DFT results

## Cd4S3Se (space group Cm)
HSEsol results
calculated band gap: 1.8 eV